- Sr2CoAsO6 (space group I4/m, #87): DFT-PBEsol (remark: not the ground state) bulk modulus 158 GPa
- Hf3Mn5Zn2 (space group Amm2): PET-OMat-S (machine-learned potential) bulk modulus 113 GPa
- NaInTiF6 (space group P312, #149): PET-OMat-S (machine-learned potential) bulk modulus 22 GPa
- CsGeSbBr6 (space group P312, #149): DFT-PBEsol bulk modulus 12 GPa
- BaBi4O6Br2 (space group I4/mmm, #139): r2SCAN+D3(BJ) bulk modulus 45 GPa
- TaMnPt6 (space group P4/mmm, #123): rVV10 bulk modulus 223 GPa
- In2Au2Sn3 (space group I4/mmm): PET-OMat-S (machine-learned potential) bulk modulus 49 GPa
- PuS (space group Pm-3m, #221): vdW-DF2 bulk modulus 69 GPa; vs experiment: PuS (Fm-3m): bulk modulus = 119 GPa
- Y5BSe4 (space group I4/m, #87): DFT-PBEsol bulk modulus 83 GPa
- TiFe3Cd2 (space group P4/mmm, #123): PET-OMat-S (machine-learned potential) bulk modulus 88 GPa
- Mg4PdCu2 (space group R-3m, #166): MACE-MPA-0 (machine-learned potential) bulk modulus 54 GPa
- ZnAlSbSe (space group R3m, #160): optPBE-vdW bulk modulus 48 GPa
- γ-H4NI: r2SCAN+D3(BJ) bulk modulus 14 GPa; vs experiment: H4NI (8-coordinate, Pm-3m): bulk modulus = 18.8 GPa (8-coordinate polymorph)
- Ru2CuNiAl4 (space group P4mm, #99): MACE-MPA-0 (machine-learned potential) bulk modulus 165 GPa
- Cd5MgS3Se3 (space group P3m1, #156): SevenNet-l3i5 (machine-learned potential) bulk modulus 49 GPa
- Ag4In (space group R-3m, #166): MACE-MPA-0 (machine-learned potential) bulk modulus 67 GPa
- Fe7Ni2 (space group P-3m1, #164): DFT-r2SCAN bulk modulus 181 GPa
- SbGa4NAs4 (space group R3m, #160): PET-MAD-S 1.6 (machine-learned potential) bulk modulus 67 GPa
- Re13Fe3 (space group Amm2, #38): MACE-MPA-0 (machine-learned potential) bulk modulus 278 GPa
- Ta5Mo3 (space group P4/mmm, #123): EAM (force field) bulk modulus 210 GPa
- Na4K2I5Cl (space group C2/m, #12): SevenNet-l3i5 (machine-learned potential) bulk modulus 13 GPa
- In2Ge2O7 (space group C2/m, #12), at p = 9 GPa: MACE-MPA-0+D3(BJ) (machine-learned potential) bulk modulus 162 GPa
- La2Sc6SbAs7 (space group Imm2, #44): SevenNet-l3i5 (machine-learned potential) bulk modulus 72 GPa
- ScSeCl (space group Pmmn, #59), keeping the ScSCl lattice: HSE06+D3 bulk modulus 37 GPa